We ran r²SCAN on an O atom (bonded to 1 In, 1 Ga and 2 Zn; 2.49 Å from the defect) at interstitial H (charge -1; as H on metal; nearest metals Ga at 1.7 Å, Zn at 1.8 Å, Zn at 2.3 Å, Ga at 2.4 Å and Ga at 3.5 Å) in In-Ga-Zn oxide (amorphous, 1:1:2 metal atomic ratio) (remark: such values missed their lab check; a learned potential made the glass; usually not the lowest form at this charge; the sign means little, as η is near 1) and found that its oxygen-17 quadrupolar coupling C_Q is 2.12 MHz and its electric field gradient asymmetry parameter is 0.96.

We ran r²SCAN on an O atom (bonded to 3 Ga; 3.78 Å from the defect) at an O vacancy (charge +2; the missing O was bonded to 3 Ga; nearest metals Ga at 2.3 Å, Ga at 2.3 Å, Ga at 2.9 Å, Ga at 3.0 Å and Zn at 3.3 Å) in amorphous Ga-Zn mixed oxide with a molar Ga-to-Zn ratio of 5:1 (remark: such values missed their lab check; a learned potential made the glass; includes a lasting rearrangement of the glass) and found that its oxygen-17 quadrupolar coupling C_Q is 5.44 MHz and its electric field gradient asymmetry parameter is 0.38.

When an O atom (bonded to 2 In and 1 Ga; 3.61 Å from the defect) at interstitial H (charge +1; as a hydroxyl; nearest metals Ga at 2.3 Å, Ga at 2.5 Å, Ga at 2.6 Å, Ga at 3.0 Å and Ga at 3.2 Å) in amorphous In-Ga mixed oxide with a molar In-to-Ga ratio of 1:5 is calculated with LAK on r²SCAN geometries (remark: such values missed their lab check; a learned potential made the glass; the sign means little, as η is near 1), the oxygen-17 quadrupolar coupling C_Q is -4.71 MHz.

When an O atom (bonded to 3 In and 1 Ga; 3.74 Å from the defect) at an O vacancy (charge +2; the missing O was bonded to 4 In; nearest metals In at 1.8 Å, In at 2.3 Å, In at 2.5 Å, In at 2.8 Å and Ga at 3.5 Å) in amorphous In-Ga mixed oxide with a molar In-to-Ga ratio of 2:1 is calculated with LAK on r²SCAN geometries (remark: such values missed their lab check; a learned potential made the glass; includes a lasting rearrangement of the glass), the oxygen-17 quadrupolar coupling C_Q is 2.90 MHz.

We ran HSE06 on r²SCAN geometries on an O atom (bonded to 3 Zn; 2.80 Å from the defect) at an O vacancy holding two H (charge 0; as two H on metals; the missing O was bonded to 1 Ga and 3 Zn; nearest metals Zn at 1.6 Å, Ga at 2.0 Å, Zn at 2.2 Å, Zn at 2.3 Å and Ga at 3.3 Å) in amorphous Ga-Zn mixed oxide with a molar Ga-to-Zn ratio of 1:5 (remark: such values missed their lab check; a learned potential made the glass) and found that its oxygen-17 quadrupolar coupling C_Q is 4.49 MHz.

We ran LAK on r²SCAN geometries on an O atom (bonded to 3 Ga; 2.52 Å from the defect) at an O vacancy (charge +2; the missing O was bonded to 3 Ga; nearest metals Ga at 1.8 Å, Ga at 2.5 Å, Ga at 2.5 Å, Ga at 2.5 Å and Ga at 3.1 Å) in am-Ga2O3 (remark: such values missed their lab check; a learned potential made the glass; includes a lasting rearrangement of the glass) and found that its oxygen-17 quadrupolar coupling C_Q is 5.61 MHz.

We ran r²SCAN on an O atom (bonded to 2 In and 2 Zn at 2.02 to 2.20 Å) in amorphous In-Zn mixed oxide with a molar In-to-Zn ratio of 2:1 (sample 3, generated by quenching, no defect introduced) (remark: such values missed their lab check; a learned potential made the glass) and found that its oxygen-17 quadrupolar coupling C_Q is -3.01 MHz and its electric field gradient asymmetry parameter is 0.13.

We ran r²SCAN on an O atom (bonded to 1 In and 2 Ga; 3.48 Å from the defect) at interstitial H (charge +1; as a hydroxyl; nearest metals Zn at 2.4 Å, In at 2.6 Å, Zn at 2.8 Å, Ga at 3.2 Å and Ga at 3.4 Å) in In-Ga-Zn oxide (amorphous, 3:2:1 metal atomic ratio) (remark: such values missed their lab check; a learned potential made the glass) and found that its oxygen-17 quadrupolar coupling C_Q is 6.18 MHz and its electric field gradient asymmetry parameter is 0.40.

When an O atom (bonded to 2 In, 1 Ga and 1 Zn at 2.00 to 2.13 Å) in In-Ga-Zn oxide (amorphous, 1:4:1 metal atomic ratio) (sample 8, generated by quenching, no defect introduced) is calculated with r²SCAN (remark: such values missed their lab check; a learned potential made the glass), the oxygen-17 quadrupolar coupling C_Q is 1.62 MHz and the electric field gradient asymmetry parameter is 0.30.

We ran r²SCAN on an O atom (bonded to 3 Ga at 1.89 to 2.00 Å) in amorphous Ga-Zn mixed oxide with a molar Ga-to-Zn ratio of 2:1 (sample 7, generated by quenching, no defect introduced) (remark: such values missed their lab check; a learned potential made the glass) and found that its oxygen-17 quadrupolar coupling C_Q is 5.70 MHz and its electric field gradient asymmetry parameter is 0.56.

When an O atom (bonded to 1 In, 1 Ga and 1 Zn; 3.82 Å from the defect) at an O vacancy holding one H (charge +1; as H on metal; the missing O was bonded to 1 In and 2 Zn; nearest metals Zn at 1.9 Å, In at 1.9 Å, Zn at 1.9 Å, Ga at 3.5 Å and Ga at 3.7 Å) in In-Ga-Zn oxide (amorphous, 1:2:1 metal atomic ratio) is calculated with r²SCAN (remark: such values missed their lab check; a learned potential made the glass; includes a lasting rearrangement of the glass), the oxygen-17 quadrupolar coupling C_Q is 5.06 MHz and the electric field gradient asymmetry parameter is 0.62.

When an O atom (bonded to 1 Ga and 2 Zn; 3.08 Å from the defect) at interstitial H (charge -1; as a hydroxyl; nearest metals Zn at 2.4 Å, Zn at 2.5 Å, Ga at 2.6 Å, Zn at 2.7 Å and Ga at 2.9 Å) in amorphous Ga-Zn oxide (Ga:Zn = 1:1) is calculated with r²SCAN (remark: such values missed their lab check; a learned potential made the glass; metals trap two of the electrons), the oxygen-17 quadrupolar coupling C_Q is 4.01 MHz and the electric field gradient asymmetry parameter is 0.66.

We ran LAK on r²SCAN geometries on an O atom (bonded to 1 Ga and 3 Zn; 3.66 Å from the defect) at an O vacancy (charge +2; the missing O was bonded to 1 Ga and 3 Zn; nearest metals Zn at 2.2 Å, Ga at 2.3 Å, Zn at 2.5 Å, Zn at 2.6 Å and Ga at 3.1 Å) in In-Ga-Zn oxide (amorphous, 1:3:6 metal atomic ratio) (remark: such values missed their lab check; a learned potential made the glass; includes a lasting rearrangement of the glass; the sign means little, as η is near 1) and found that its oxygen-17 quadrupolar coupling C_Q is -2.49 MHz.

When an O atom (bonded to 4 In; 3.71 Å from the defect) at interstitial H (charge -1; as a hydroxyl; nearest metals In at 2.6 Å, In at 2.7 Å, In at 2.7 Å, In at 2.9 Å and In at 2.9 Å) in am-In2O3 is calculated with r²SCAN (remark: such values missed their lab check; a learned potential made the glass; metals trap two of the electrons, and in HSE06 such forms are almost never as stable as charge +1; includes a lasting rearrangement of the glass), the oxygen-17 quadrupolar coupling C_Q is -1.48 MHz and the electric field gradient asymmetry parameter is 0.49.

When an O atom (bonded to 2 Ga and 1 Zn at 1.80 to 1.93 Å) in In-Ga-Zn oxide (amorphous, 2:3:1 metal atomic ratio) (sample 5, generated by quenching, no defect introduced) is calculated with HSE06 on r²SCAN geometries (remark: such values missed their lab check; a learned potential made the glass), the oxygen-17 quadrupolar coupling C_Q is 5.43 MHz.

When an O atom (bonded to 2 In and 1 Zn; 2.97 Å from the defect) at an O vacancy (charge +2; the missing O was bonded to 1 In and 3 Zn; nearest metals Zn at 2.2 Å, Zn at 2.4 Å, Zn at 2.4 Å, In at 2.6 Å and Zn at 3.1 Å) in amorphous In-Zn mixed oxide with a molar In-to-Zn ratio of 1:3 is calculated with LAK on r²SCAN geometries (remark: such values missed their lab check; a learned potential made the glass; the sign means little, as η is near 1), the oxygen-17 quadrupolar coupling C_Q is 5.40 MHz.

We ran HSE06 on r²SCAN geometries on an O atom (bonded to 1 In and 2 Ga; 3.66 Å from the defect) at interstitial H (charge +1; as a hydroxyl; nearest metals Ga at 2.5 Å, Ga at 2.5 Å, Ga at 3.3 Å, Zn at 3.4 Å and Ga at 3.5 Å) in amorphous In-Ga-Zn oxide (In:Ga:Zn = 1:3:2) (remark: such values missed their lab check; a learned potential made the glass) and found that its oxygen-17 quadrupolar coupling C_Q is 5.48 MHz.

We ran r²SCAN on an O atom (bonded to 1 In, 1 Ga and 1 Zn; 3.53 Å from the defect) at an O vacancy (charge +2; the missing O was bonded to 3 In and 1 Zn; nearest metals In at 2.1 Å, In at 2.4 Å, In at 2.7 Å, Zn at 2.8 Å and Zn at 3.4 Å) in In-Ga-Zn oxide (amorphous, 2:1:3 metal atomic ratio) (remark: such values missed their lab check; a learned potential made the glass; includes a lasting rearrangement of the glass; the sign means little, as η is near 1) and found that its oxygen-17 quadrupolar coupling C_Q is 5.30 MHz and its electric field gradient asymmetry parameter is 0.97.

We ran LAK on r²SCAN geometries on an O atom (bonded to 1 In and 3 Zn; 3.03 Å from the defect) at an O vacancy holding two H (charge 0; as two H on metals; the missing O was bonded to 4 Zn; nearest metals Zn at 1.9 Å, Zn at 1.9 Å, Zn at 1.9 Å, Zn at 2.2 Å and Ga at 3.5 Å) in In-Ga-Zn oxide (amorphous, 5:1:6 metal atomic ratio) (remark: such values missed their lab check; a learned potential made the glass) and found that its oxygen-17 quadrupolar coupling C_Q is 1.71 MHz.

When an O atom (bonded to 2 In and 1 Zn; to 3 In and 1 Zn without the defect; 3.34 Å from the defect) at interstitial H (charge -1; as a hydroxyl; nearest metals Zn at 2.3 Å, Zn at 2.5 Å, In at 2.8 Å, Zn at 3.3 Å and In at 3.3 Å) in amorphous In-Zn oxide (In:Zn = 1:1) is calculated with r²SCAN (remark: such values missed their lab check; a learned potential made the glass; it may ionize in a larger cell; metals trap two of the electrons, and in HSE06 such forms are almost never as stable as charge +1), the oxygen-17 quadrupolar coupling C_Q is 3.94 MHz and the electric field gradient asymmetry parameter is 0.18.

When an O atom (bonded to 3 In and 1 Zn; 2.63 Å from the defect) at an O vacancy holding two H (charge 0; as two H on metals; the missing O was bonded to 3 In and 1 Ga; nearest metals Ga at 1.8 Å, In at 2.3 Å, In at 2.4 Å, In at 2.5 Å and In at 3.6 Å) in In-Ga-Zn oxide (amorphous, 10:1:1 metal atomic ratio) is calculated with r²SCAN (remark: such values missed their lab check; a learned potential made the glass; includes a lasting rearrangement of the glass), the oxygen-17 quadrupolar coupling C_Q is 1.65 MHz and the electric field gradient asymmetry parameter is 0.39.

When an O atom (bonded to 2 In and 2 Zn; to 2 In and 3 Zn without the defect; 2.87 Å from the defect) at an O vacancy holding two H (charge 0; as two H on metals; the missing O was bonded to 2 In and 2 Zn; nearest metals In at 2.1 Å, Zn at 2.2 Å, Zn at 2.4 Å, In at 2.8 Å and Zn at 3.0 Å) in amorphous In-Zn mixed oxide with a molar In-to-Zn ratio of 1:2 is calculated with r²SCAN (remark: such values missed their lab check; a learned potential made the glass; includes a lasting rearrangement of the glass), the oxygen-17 quadrupolar coupling C_Q is 1.63 MHz and the electric field gradient asymmetry parameter is 0.76.

We ran r²SCAN on an O atom (bonded to 1 In and 3 Ga at 1.90 to 2.54 Å) in amorphous In-Ga mixed oxide with a molar In-to-Ga ratio of 1:2 (sample 6, generated by quenching, no defect introduced) (remark: such values missed their lab check; a learned potential made the glass) and found that its oxygen-17 quadrupolar coupling C_Q is 2.85 MHz and its electric field gradient asymmetry parameter is 0.23.

We ran HSE06 on r²SCAN geometries on an O atom (bonded to 2 In and 1 Ga; 2.58 Å from the defect) at an O vacancy with one H 4.4 Å away (charge -1; as H on metal; the missing O was bonded to 3 In; the metals nearest to the vacant site are In at 1.5 Å, In at 2.2 Å, Ga at 2.5 Å, In at 2.7 Å and In at 3.5 Å) in In-Ga-Zn oxide (amorphous, 3:1:2 metal atomic ratio) (remark: such values missed their lab check; a learned potential made the glass; it may ionize in a larger cell; metals trap two of the electrons, and in HSE06 such forms are almost never as stable as charge +1; includes a lasting rearrangement of the glass) and found that its oxygen-17 quadrupolar coupling C_Q is 6.47 MHz.

We ran HSE06 on r²SCAN geometries on an O atom (bonded to 1 Ga and 3 Zn; 3.00 Å from the defect) at an O vacancy holding one H (charge -1; as H on metal; the missing O was bonded to 2 Ga and 2 Zn; nearest metals Zn at 1.3 Å, Ga at 1.9 Å, Ga at 2.4 Å, Zn at 2.5 Å and Zn at 2.9 Å) in amorphous In-Ga-Zn oxide (In:Ga:Zn = 1:1:4) (remark: such values missed their lab check; a learned potential made the glass; metals trap two of the electrons, and in HSE06 such forms are almost never as stable as charge +1) and found that its oxygen-17 quadrupolar coupling C_Q is -3.30 MHz.

When an O atom (bonded to 1 Ga and 2 Zn; 3.13 Å from the defect) at an O vacancy holding two H (charge 0; as two H on metals; the missing O was bonded to 1 Ga and 3 Zn; nearest metals Ga at 1.7 Å, Zn at 2.2 Å, Zn at 2.4 Å, Zn at 2.5 Å and Zn at 3.3 Å) in amorphous Ga-Zn mixed oxide with a molar Ga-to-Zn ratio of 1:2 is calculated with r²SCAN (remark: such values missed their lab check; a learned potential made the glass; includes a lasting rearrangement of the glass), the oxygen-17 quadrupolar coupling C_Q is 4.75 MHz and the electric field gradient asymmetry parameter is 0.31.

When an O atom (bonded to 3 In and 1 Ga; 3.53 Å from the defect) at an O vacancy (charge 0; the missing O was bonded to 3 In and 2 Zn; nearest metals In at 1.5 Å, In at 2.3 Å, In at 2.4 Å, Zn at 2.4 Å and Zn at 2.5 Å) in amorphous In-Ga-Zn oxide (In:Ga:Zn = 4:1:1) is calculated with LAK on r²SCAN geometries (remark: such values missed their lab check; a learned potential made the glass), the oxygen-17 quadrupolar coupling C_Q is -2.88 MHz.

We ran HSE06 on r²SCAN geometries on an O atom (bonded to 2 In and 1 Zn; 3.00 Å from the defect) at two interstitial H from a split H2 (charge 0; as one H on metal and a hydroxyl; the metals nearest to either H are In at 1.7 Å, Zn at 2.4 Å, Zn at 2.4 Å, In at 2.8 Å and Zn at 3.4 Å) in amorphous InGaZnO4 with a low mass density of 4.75 g cm⁻³ (remark: such values missed their lab check; a learned potential made the glass; the structure isn't a minimum in HSE06) and found that its oxygen-17 quadrupolar coupling C_Q is 4.15 MHz.

When an O atom (bonded to 1 In, 1 Ga and 2 Zn at 1.93 to 2.27 Å) in In-Ga-Zn oxide (amorphous, 5:1:3 metal atomic ratio) (sample 5, generated by quenching, no defect introduced) is calculated with HSE06 on r²SCAN geometries (remark: such values missed their lab check; a learned potential made the glass), the oxygen-17 quadrupolar coupling C_Q is 2.25 MHz.

When an O atom (bonded to 3 In at 2.05 to 2.18 Å) in amorphous In-Ga mixed oxide with a molar In-to-Ga ratio of 3:1 (sample 8, generated by quenching, no defect introduced) is calculated with HSE06 on r²SCAN geometries (remark: such values missed their lab check; a learned potential made the glass), the oxygen-17 quadrupolar coupling C_Q is 5.72 MHz.

We ran LAK on r²SCAN geometries on an O atom (bonded to 1 In and 3 Zn; 2.91 Å from the defect) at interstitial H (charge +1; as a hydroxyl; nearest metals Zn at 2.4 Å, Zn at 2.5 Å, Zn at 2.5 Å, Zn at 2.6 Å and In at 2.7 Å) in amorphous In-Zn mixed oxide with a molar In-to-Zn ratio of 1:5 (remark: such values missed their lab check; a learned potential made the glass) and found that its oxygen-17 quadrupolar coupling C_Q is -1.76 MHz.

When an O atom (bonded to 3 In and 1 Ga at 1.88 to 2.29 Å) in In-Ga-Zn oxide (amorphous, 3:1:1 metal atomic ratio) (sample 6, generated by quenching, no defect introduced) is calculated with r²SCAN (remark: such values missed their lab check; a learned potential made the glass), the oxygen-17 quadrupolar coupling C_Q is -2.47 MHz and the electric field gradient asymmetry parameter is 0.07.